Computed values

WSe2 (tungsten(IV) selenide), 2D sheet, +1% equibiaxial in-plane strain by DFT (PBE) -> avg. NN distance rNN 2.556 angstrom, vertical distance between the top and bottom atoms 3.336 angstrom, minimum first-shell distance around Se 2.556 angstrom, longest Se bond length in the first coordination shell 2.556 angstrom
rhombohedral Sb (R-3m) by WC (remark: doubtful) -> electronic DOS in a window of about ±0.2 eV centered on the Fermi energy 0.066 states/eV per atom
BiCrO3 (R32) by DFT (PBE) -> total magnetic moment per atom 0.60 μB per atom; vs lab value: BiCrO3 (C2/c): saturation moment per atom 0.01 μB (in a saturating field, approximate weak net moment of antiferromagnet, below 120 K)
cubic CeNi4Cd (F-43m) by DFT (PBE) -> lowest zone-center optical phonon frequency (negative if imaginary) 108.2 cm⁻¹